MgHgSi2P4 (I-4)
functional: the study of doping limits (r²SCAN+rVV10, against HSE06's band edges)
depth of the n-type pinning level below the bottom of the conduction band: 0.19 eV
p-type Fermi-level pinning energy above the valence-band maximum: 0.55 eV
higher of the two doping limits, each measured into the gap from its band edge: 0.55 eV